Simulation summary

When NbRu6Ga5 intermetallic [Cmmm, #65] (start: r²SCAN) is calculated with G0W0 from r²SCAN, the quasiparticle weight Z at the Fermi level by G0W0 from r2SCAN is 0.69, the narrowing of the bands at the Fermi level by G0W0 from r2SCAN is 5 % and the occupied bandwidth by G0W0 from r2SCAN is 11.13 eV.